Calculated properties

* Au3In7 (space group No. 229): r2SCAN magnetic moment 0.00 μB per atom
* Ga7Te10 (11-20) (space group No. 155): band alignment in G0W0 (on r²SCAN's bands) ionisation energy by G0W0 5.98 eV, electron affinity by G0W0 4.16 eV, margin for making hydrogen at pH 7 by G0W0 -0.14 eV, margin for making oxygen at pH 7 by G0W0 0.73 eV, limiting margin for splitting neutral water by G0W0 at the most stable face -0.14 eV